DFT results

InGaZnO4 in a low-density amorphous state at 5.53 g/cm³, O atom (bonded to 1 In, 1 Ga and 1 Zn; 3.09 Å from the defect) at an O vacancy holding one H (charge -1; as H on metal; the missing O was bonded to 1 Ga and 3 Zn; nearest metals Zn at 2.0 Å, Ga at 2.2 Å, Zn at 2.5 Å, Zn at 2.5 Å and Zn at 2.7 Å); LAK on r2SCAN geometries (remark: such values missed their lab check; a learned potential made the glass; it may ionize in a larger cell; metals trap two of the electrons, and in HSE06 such forms are almost never as stable as charge +1); C_Q(¹⁷O) 4.68 MHz